Computed values

At the DFT (LDA) level, tetragonal KSr$_3$Zn$_2$ (space group P4mm) shows a volume of 35 Å³/atom.